First-principles data

DFT (PBE) predicts that SnSSe (R3m) has a N(E) within ~0.2 eV of EF of 0.322 states/eV per atom and a ⟨vF⟩ of 5.703 10⁵ m/s.

DFT (PBEsol) predicts that cubic TlMgSc₂ (Fm-3m) has a N(E) within ~0.2 eV of EF of 1.008 states/eV per atom and a ⟨vF⟩ of 1.965 10⁵ m/s.

PET-MAD-S 1.6 (machine-learned potential) predicts that rhombohedral Ru₁₁W (R32) has a formation energy per atom of 0.0 eV per atom.

DFT (PBE) gives tetragonal PbBaCs₂Cl₆ (P4/mmm) a cell length a of 5.905 Å, a unit-cell parameter c of 11.79 Å, a density of 3.325 g/cm3 and a mean nearest-neighbor separation of 3.135 Å.

DFT (PBE) predicts that hexagonal NbVN₂ (P6₃/mmc) has an average volume per atom of 10 Å3/atom.

HSE06@PBE predicts that K2SeBr6 (Fm-3m) (+2.25% biaxial strain in the (001) plane) has a computed band gap of 2.4 eV.

HSE03 predicts that rhombohedral ScYB₂O₆ (R-3) (+2% biaxial strain in the (0001) plane) has a computed band gap of 6.1 eV.

DFT (PBEsol) predicts that Y4PTe3 (Pm-3m) has a formation energy per atom of -1.4 eV per atom.

DFT (PBE) predicts that orthorhombic Ga₄TeSeS₂ (Fmm2) (remark: doubtful: it includes the strain energy of another functional's geometry) has a formation energy per atom of -0.4 eV per atom.

DFT (PBEsol) predicts that rhombohedral CrY₂CaO₆ (R-3) (at 4 GPa) has a magnetization M of 0.2 Bohr magnetons per atom.

LAK gives tetragonal cadmium manganite (I4₁/a) (remark: not the ground state) a magnetization M of 1.1 Bohr magnetons per atom.

DFT (PBE) predicts that monoclinic Ge₂Sb₂Se₂Te₃ (Cm) (+4.5% biaxial strain in the (001) plane) has a strain energy of 25.00 meV/atom and a mean in-plane stress (negative in compression) of 2.562 GPa.

MACE-MPA-0 (machine-learned potential) gives B20 osmium monosilicide (remark: without LO-TO splitting) a highest phonon wavenumber at q = 0 (without LO–TO splitting) of 447 1/cm.

revPBE+D3(BJ) gives monoclinic GaInCd₄O₆ (P2/m) a N(E) within ~0.4 eV of EF of 0.161 states/eV per atom.

DFT (PBEsol) predicts that monoclinic Ni₆PtIrSi₈ (Pm) (+1.2% biaxial strain in the (001) plane) has a cell length a of 5.260 Å, a b-axis length of 3.430 Å, a unit-cell parameter c of 11.27 Å, a density of 7.877 g/cm3, a mean nearest-neighbor separation of 2.301 Å and a minimum first-shell distance around Pt of 2.369 Å.

hybrid DFT (HSE06) gives cubic TiSrLiH₆ (F-43m) a max. atomic spin moment ms of 0.813 μ_B.

vdW-DF-cx predicts that B2 ZnCu (-1.2% biaxial strain in the (110) plane) has a N(E) within ~0.2 eV of EF of 0.236 states/eV per atom, a ⟨vF⟩ of 13.15 10⁵ m/s, a strain energy of 3.772 meV/atom and a mean in-plane stress (negative in compression) of -4.109 GPa.

DFT (PBEsol) gives a two-dimensional (2D) nanosheet of molybdenum diselenide a mean nearest-neighbor separation of 2.517 Å, a thickness between the outermost atoms of 3.330 Å, a cell length a of 3.270 Å and a ⟨d⟩ from the Se site to its 3 NNs of 2.517 Å.

PBE0@PBE gives tetragonal ZrHf₃O₈ (P-4m2) (+2.4% biaxial strain in the (001) plane, other dimensions held) a computed band gap of 6.7 eV.

PET-OMat-S (machine-learned potential) predicts that monoclinic Ni₃PtSi₄ (Pm) (-1% biaxial strain in the (001) plane) has an average volume per atom of 13 Å3/atom.

PBE+D3 predicts that tetragonal Zn₂PbMgTe₄ (P-4m2) has a hole conductivity effective mass (directional harmonic mean) of 0.695 m_0.

rVV10 gives hexagonal boron nitride (P6₃/mmc) (+1% biaxial strain in the (0001) plane) a strain energy of 5.839 meV/atom and a mean in-plane stress (negative in compression) of 9.966 GPa.

DFT (PBEsol) predicts that trigonal RbCsCl₂ (P-3m1) (+3% biaxial strain in the (0001) plane) has an out-of-plane strain normal to (0001) of -1.978 %.

DFT (PBEsol) predicts that tetragonal Ca₅OS₄ (I4/mmm) (on the lattice of Pb5OS4) has a computed smallest direct gap of 2.192 eV.